Simulation summary

- Ge₃Si₂Sn [I-4m2, tetragonal], biaxially strained by +3% in the (001) plane, cell otherwise fixed: PBEsol total energy per atom referenced to zero strain 19.25 meV per atom, half-trace of the in-plane stress tensor (compression negative) 4.168 GPa
- strontium cyanamide [R-3m, rhombohedral], constrained to the CaCN₂ lattice: optB88-vdW minimum optical phonon frequency ω_min at the Γ point (imaginary modes negative) 283.6 1/cm
- Na₄SSe [P4/mmm, tetragonal]: r²SCAN+D3(BJ) me* 0.29 mₑ
- As₃In₆N₂Sb [P3m1, trigonal], -3% strain applied along the [11-20] axis: LAK volume 25.9 Å³ per atom